Calculated properties

r²SCAN gives the oxygen vacancy complexed with 2 H in the vicinity of the interface of amorphous Al2O3 with bixbyite-type In2O3(001) (0.0 Å deep in bixbyite-phase In2O3, relative to interface 1) (remark: one site in one model; one charge is only metastable; the passivant doesn't stay bonded at the defect; its depth differs with its charge; the same calculation in HSE06 missed its lab check) a +3/+2 thermodynamic transition level with respect to the VBM of bixbyite In2O3 of -0.34 eV.